DFT results

DFT-HSE06 predicts that the (110) surface of V3GaC [Cmcm, #63] (8.5 Å film) (remark: doubtful: it includes the strain energy of another functional's geometry) has a surface energy per unit area of 2.98 J/m².
DFT-PBEsol predicts that the (001) surface of ordered Ta0.8Nb0.2C [I4/m, #87] (6.7 Å film) has a surface energy per unit area of 1.79 J/m².
PET-OMat-S (machine-learned potential) predicts that the (100) surface of HfCuSiAs [P4/nmm] (5.4 Å film) has a surface energy per unit area of 1.60 J/m².
DFT (LDA) predicts that the (11-20) surface of Li2YO6I [R-3, #148] (10.3 Å film) (remark: doubtful: it includes the strain energy of another functional's geometry) has a surface energy per unit area of 1.51 J/m².
r2SCAN+rVV10 predicts that the (11-20) surface of Ag2CuAl2 [R3m] (4.3 Å film) (remark: doubtful: it includes the strain energy of another functional's geometry) has a surface energy per unit area of 1.37 J/m².
PET-MAD-S 1.6 (machine-learned potential) gives the (010) surface of Ba3In2As4 [C2/m, #12] (8.8 Å film) a surface energy per unit area of 0.65 J/m².
vdW-DF3-opt2 gives the (100) surface of MgY2S3 [I4/mmm, #139] (7.6 Å film) (remark: doubtful: it includes the strain energy of another functional's geometry) a surface energy per unit area of 1.23 J/m².
DFT-PBEsol gives the (100) surface of CaCu2Al2 [P4/nmm, #129] (4.1 Å film) a surface energy per unit area of 1.18 J/m².